[r2SCAN meta-GGA] MnCuSb2 [P-3m1]: net spin moment = 0.00 μB/atom
[r2SCAN meta-GGA] jacutingaite (HgPt2Se3): net spin moment = 0.00 μB/atom
[DFT (PBE)] Nd2RuOs3B4 [C2] (remark: 4f moments left out): net spin moment = 0.00 μB/atom
[r2SCAN meta-GGA] Pb3O2S [I4/mmm]: net spin moment = 0.00 μB/atom
[r2SCAN meta-GGA] SrSn2N2 [P-3m1]: net spin moment = 0.00 μB/atom
[HSE06 hybrid DFT] Li2BeP4O12 [P-4]: net spin moment = 0.00 μB/atom
[r2SCAN meta-GGA] MoSeI [F-43m]: net spin moment = 0.00 μB/atom
[r2SCAN meta-GGA] hcp zinc: net spin moment = 0.00 μB/atom
[DFT (PBE)] Eu2CrTaO6 [P21/c]: net spin moment = 1.10 μB/atom
[r2SCAN meta-GGA] Li3TiCl6 [C2/m]: net spin moment = 0.00 μB/atom
[r²SCAN+rVV10] MgMnTe2 [Imm2]: net spin moment = 0.00 μB/atom
[r²SCAN+rVV10] Ta9W4Os3S2 [P4mm]: net spin moment = 0.00 μB/atom
[r²SCAN+rVV10] KNbV2O8 [R-3m]: net spin moment = 0.00 μB/atom
[r2SCAN meta-GGA] LiAgCrO4 [Imma]: net spin moment = 0.00 μB/atom
[r2SCAN meta-GGA] HfMn3Rh4 [Im-3m]: net spin moment = 1.70 μB/atom
[r²SCAN+U] SrYMnFeO6 [Pc]: net spin moment = 0.00 μB/atom
[DFT (PBE)] UPd2Pb [Fm-3m]: net spin moment = 0.00 μB/atom
[DFT (PBE)] Zr3V2Ir15 [P4/mmm]: net spin moment = 0.00 μB/atom
[r²SCAN+rVV10] NaAlS2 [R-3m]: net spin moment = 0.00 μB/atom
[r²SCAN+U] Rb6Ni5Mn6O23 [P1]: net spin moment = 0.00 μB/atom
[DFT (PBE)] TlAgF4 [I-4m2]: net spin moment = 0.00 μB/atom
[r2SCAN meta-GGA] SrNi3Ir2Sb3 [Cmcm]: net spin moment = 0.00 μB/atom
[r2SCAN meta-GGA] Eu2Ir2Si [C2/c]: net spin moment = 2.76 μB/atom
[rev-vdW-DF2] SrSnS2 [Cc]: net spin moment = 0.00 μB/atom